Simulation summary

formula & space group & system & method & result \\
\hline
GaSn & R-3m, #166 & - & PBE & volume 24 Å³/atom \\
RuNi3Si8 & Cmmm & -0.5% biaxial strain in the (001) plane & PBEsol & computed VBM–CBM gap 0.0 eV \\
WTiO$_{4}$ & I-4m2, #119 & shear strain of +3.6% between the [100] and [001] directions & LDA & electronic density of states near the Fermi level (within about 0.2 eV) 0.329 states/eV per atom \\
AgCuCl2 & P4/mmm & - & PBE & volume 20 Å³/atom \\